Compound, System, Theory, Remark, Result
"AlN(10-10) fully covered by NH2 on the top Al sites and H on the top N sites, one per site", "reaction N-H* + AlEt3 → N-AlEt2* + C2H6 (first ligand exchange), 0.93 nm² slab cell", r2SCAN+rVV10, -, q_Bader of the reacting H atom at the TS 0.39 e; q_Bader of the reacting Al atom at the TS 2.42 e; q_Bader of the reacting C atom at the TS -0.46 e
amorphous Si3N4 with 4.3 NH2 and 4.3 NH per nm², "reaction N-H* + MoCl5 → N-MoCl4* + HCl at a full inhibitor layer of 1,2,4-triazole (bound by triazole + NH2* → C2H2N3* + NH3; 3.4 per nm²), less one molecule per cell,, 1.16 nm² cell", r2SCAN+rVV10, an unconfirmed saddle; one patch of a glass that a learned potential made; the slab has a lower form, Bader partial charge on the reacting H atom in the transition-state structure 0.38 e; Bader partial charge on the reacting Mo atom in the transition-state structure 2.12 e; Bader partial charge on the reacting Cl atom in the transition-state structure -0.39 e
"hydroxylated α-Al2O3 substrate, (0001) face, bridging OH site density 15.3 nm⁻²", "reaction O-H* + Ti(OiPr)4 → O-Ti(OiPr)3* + iPrOH (first ligand exchange), 1.37 nm² slab cell", r2SCAN+rVV10, -, q_Bader of the reacting H atom at the TS 0.63 e; q_Bader of the reacting Ti atom at the TS 2.31 e
OH-terminated amorphous HfO2 (6.7 OH nm⁻²), "reaction C4H10O3P* + H* → BuPO3H2 at a full inhibitor layer of butylphosphonic acid (bound by BuPO3H2 + OH* → PC4H10O3* + H2O; 3.3 per nm²), lateral cell area: 1.19 nm²", r2SCAN+rVV10, an unconfirmed saddle; one patch of a glass that a learned potential made; other bonds change too, Bader partial charge on the reacting H atom in the transition-state structure 0.67 e
OH-terminated amorphous Ta2O5 (4.7 OH nm⁻²), "reaction O-H* + HfCl4 → O-HfCl3* + HCl at a full inhibitor layer of trimethoxy(propyl)silane (bound by Si(nPr)(OMe)3 + H* → SiC5H13O2* + CH4O; 1.6 per nm²), less one molecule per cell,, lateral cell area: 1.27 nm²", r2SCAN+rVV10, one patch of a glass that a learned potential made; the slab has a lower form, Bader partial charge on the reacting H atom in the transition-state structure 0.42 e; Bader partial charge on the reacting Hf atom in the transition-state structure 2.56 e; Bader partial charge on the reacting Cl atom in the transition-state structure -0.44 e
OH-terminated amorphous TiO2 (4.1 OH nm⁻²), "reaction [C6H5N]H* + Hf(NMe2)4 → [C6H5N]Hf(NMe2)3* + HNMe2 (Hf(NMe2)4 = tetrakis(dimethylamido)hafnium) at a full inhibitor layer of aniline (bound by aniline + OH* → C6H6N* + H2O; 2.7 per nm²), less one molecule per cell,, lateral cell area: 1.46 nm²", r2SCAN+rVV10, one patch of a glass that a learned potential made, Bader partial charge on the reacting H atom in the transition-state structure 0.48 e; Bader partial charge on the reacting Hf atom in the transition-state structure 2.39 e
"hydroxylated ZrO2 (monoclinic) (001), 7.5 bridging OH/nm^2", "reaction O-H* + HfCl4 → O-HfCl3* + HCl (first ligand exchange), 1.07 nm² slab cell", r2SCAN+rVV10, the saddle covers only a later part of the step, q_Bader of the reacting H atom at the TS 0.46 e; q_Bader of the reacting Hf atom at the TS 2.58 e; q_Bader of the reacting Cl atom at the TS -0.52 e
OH-terminated amorphous SiO2 (4.1 OH nm⁻²), "reaction O-H* + RuO4 → O-RuO3(OH)* at a full inhibitor layer of (dimethylamino)trimethylsilane (bound by SiMe3(NMe2) + H* → SiC3H9* + C2H7N; 2.8 per nm²), less one molecule per cell,, lateral cell area: 1.45 nm²", r2SCAN+rVV10, one patch of a glass that a learned potential made; the slab has a lower form, Bader partial charge on the reacting H atom in the transition-state structure 0.66 e; Bader partial charge on the reacting Ru atom in the transition-state structure 2.44 e
"hydroxylated rutile SnO2(110), with 4.7 terminal OH and 4.7 bridging OH per nm²", "reaction O-H* + InCl3 → O-InCl2* + HCl (first ligand exchange), 1.29 nm² cell", r2SCAN+rVV10, other bonds change too; sensitive to the slab's thickness, q_Bader of the reacting H atom at the TS 0.48 e; q_Bader of the reacting In atom at the TS 1.80 e; q_Bader of the reacting Cl atom at the TS -0.49 e
"Cu2O(100) with a bridging OH density of 5.6 nm⁻², as a model of the native oxide on Cu", "reaction O-H* + Ru(EtCp)(NC4H4) → O-Ru(NC4H4)* + EtCpH (Ru(EtCp)(NC4H4) = (ethylcyclopentadienyl)(pyrrolyl)ruthenium), lateral cell area: 1.43 nm²", r2SCAN+rVV10, -, Bader partial charge on the reacting H atom in the transition-state structure 0.36 e; Bader partial charge on the reacting Ru atom in the transition-state structure 0.84 e
bare Mo(110), "reaction C4H10O3P* + H2O → BuPO3H2 + OH* at a full inhibitor layer of butylphosphonic acid (bound by BuPO3H2 → PC4H10O3* + ½ H2; 5.9 per nm²), 1.54 nm² cell", r2SCAN+rVV10, -, Bader partial charge on the reacting H atom in the transition-state structure 0.65 e
bare Cu(111) slab, "reaction C2H3O2* + H2O → AcOH + OH* at a full inhibitor layer of acetic acid (bound by AcOH → C2H3O2* + ½ H2; 6.7 per nm²), lateral cell area: 1.48 nm²", r2SCAN+rVV10, -, Bader partial charge on the reacting H atom in the transition-state structure 0.66 e
bare Ru(0001) slab, "reaction C4H7O* + H2O → butanal + OH* at a full inhibitor layer of butanal (bound by butanal → C4H7O* + ½ H2; 3.8 per nm²), lateral cell area: 1.57 nm²", r2SCAN+rVV10, -, Bader partial charge on the reacting H atom in the transition-state structure 0.34 e